DFT results

ωB97M-V/SMD//B3LYP-D4 with no outer waters run on [Ge(C3H2O4)(H2O)]⁰(aq), trigonal pyramidal, singlet, ligand bound by 2 carboxyl O; ligand, in any protonation state: malonate finished: intrinsic atomic orbital charge on Ge = 0.98 e, intrinsic atomic orbital charge on the malonate ligand = -1.21 e, intrinsic atomic orbital charge on the water ligand = 0.23 e, intrinsic atomic orbital charge on the most positive H = 0.449 e